Simulation summary

aqueous [MoCl3(OH)(H2O)2] (octahedral, triplet) was studied in B3LYP-D4/C-PCM with no outer waters, where its smallest bond length between Mo and Cl equals 2.365 Å, its max. Mo-Cl bond distance equals 2.380 Å, its bond distance between molybdenum and the hydroxyl oxygen equals 1.874 Å, its distance from Mo to the nearest coordinated water oxygen equals 2.206 Å and its length of the longest molybdenum–water bond equals 2.289 Å.